Simulation summary

Meep, on r2SCAN predicts that TaHfCN [P4/mmm, No. 123] has a wire-grid polarization extinction ratio (PER) at 193 nm of 28.8 dB and a transmittance of the wire-grid polarizer at 193 nm of 27 %.